PBEsol predicts that a Cl-for-As substitution in zinc-blende AsGa [F4̄3m] (neutral, Cl relaxed off-center) (remark: rough, as an atom is too loosely held to be harmonic) has an on-site force constant of Cl (softest direction) of 0.8 eV/Å², an on-site force constant of Cl (intermediate direction) of 3.5 eV/Å² and an on-site force constant of Cl (stiffest direction) of 5.5 eV/Å².
r2SCAN gives interstitial Cl in wurtzite AlN (charge state +1) an on-site force constant of Cl (softest direction) of 4.6 eV/Å², an on-site force constant of Cl (intermediate direction) of 19.2 eV/Å² and an on-site force constant of Cl (stiffest direction) of 38.6 eV/Å².